Calculated properties

Calculations on the Ti_{Ta} defect (site 2 of 2) in TaNbP2 (tantalum niobium phosphide) [Cm] (dopant: Ti, 25%) with RPBE yield a calculated occupied-unoccupied gap of 0.000 eV.
With r2SCAN, we obtain for a free-standing 2D crystal of SrSnO2 (strontium tin oxide) (remark: doubtful) an electron affinity χ of 0.76 eV.
In experiments on Sn (I41/amd), the mean surface energy is 0.673 J/m² (at melting point, in vacuum, zero creep). With PET-OMat-S (machine-learned potential), we obtain for the (100) surface of beta-Sn [I41/amd] (8.7 Å film) an E_surf of 0.36 J/m^2.
With PBE, we obtain for the neutral v_{Mo} defect in HfMoN2 (hafnium molybdenum nitride) [P-6m2] (32-atom simulation cell, with respect to the elemental phases) a formation energy of -0.34 eV.